Compound & System & Method & Remark & NQCC C_Q for ²H [MHz] & EFG asymmetry parameter η \\
\hline
amorphous InGaZnO4 & H atom (neighbours Ga at 1.60 Å (which has 3 O), In at 2.19 Å (4 O); nearest O at 2.56 and 2.74 Å) at an O vacancy holding two H (charge 0; as two H on metals; the missing O was bonded to 1 In, 1 Ga and 1 Zn; nearest metals Ga at 1.8 Å, Zn at 2.2 Å, In at 2.3 Å, Zn at 2.8 Å and Ga at 3.6 Å) & r²SCAN & such values missed their lab check, which had only other elements; a learned potential made the glass; includes a lasting rearrangement of the glass & 0.071 & 0.21 \\